Simulation summary

DFT-PBEsol gives In2AlGaP2As2 (C2) a mixing enthalpy with respect to I212121 InGaPAs and I212121 InAlPAs of 1.071 meV atom⁻¹.